Computed values

NTaTi3 in Pm-3m by r2SCAN+rVV10 => bulk elastic modulus 191 GPa
CaMo2O4 in Fd-3m by r2SCAN+U => bulk elastic modulus 148 GPa